Calculated properties

| Formula | Symmetry | Case | Functional | Remark | ΔBE(Zn 2p) vs. defect-free bulk [eV] |
|---|---|---|---|---|---|
| zinc blende ZnSe | No. 216 | substitutional lithium on the zinc site complexed with a selenium monovacancy, charge +1, atom: Zn with 3 Se at 2.37 to 2.38 Å, 3.1 Å from the defect | HSE06 ΔSCF on r2SCAN geometries | such values missed their lab check, which had only other elements | 0.98 |